First-principles data

Compound	Symmetry	Functional	Result
Ca₃MoO₆	R3̄	HSE06 hybrid DFT	computed band gap 4.02 eV
KLi₂Sb	Fm3̄m	derived from AFQMC on cohesion (with the RPA's size correction)	correlation contribution to the cohesive energy 1.15 eV per atom